Computed values

Compound, System, Functional, Remark, Gibbs energy of reaction at 25 °C [kJ/mol]
the aqueous reaction H2O2 + SiH(SiH3)(OSiH3)2 → H2O + SiH(OSiH3)3, "undissociated molecules at 1 mol/L in pure water, no explicit solvent", PBE0-D3(BJ)/SMD//B3LYP-D4, checked against only a few measurements, -525.6
Si(OCH3)(OSiH3)3 + H2O → Si(OH)(OCH3)(OSiH3)2 + SiH3(OH) (in water), "1 mol dm⁻³ in pure water, undissociated forms, no explicit solvent", r²SCAN-D4/SMD//B3LYP-D4, checked against only a few measurements, 4.6
SiF3(OSiH3) + H2O2 → SiF3(OOH) + SiH3(OH) (in water), "1 mol dm⁻³ in pure water, undissociated forms, no explicit solvent", PBE0-D3(BJ)/SMD//B3LYP-D4, checked against only a few measurements, 44.5
aqueous reaction HF + H8O12Si4 (SMILES O[Si]1(O)O[Si](O)(O)O[Si](O)(O)O[Si](O)(O)O1) → Si(OH)3(OSi(OH)2(OSi(OH)2(OSiF(OH)2))), "1 mol dm⁻³ in pure water, undissociated forms, no explicit solvent", DLPNO-CCSD(T)/CBS//B3LYP-D4 plus ωB97M-V/SMD solvation, checked against only a few measurements; the continuum hydrates HF too weakly, -14.7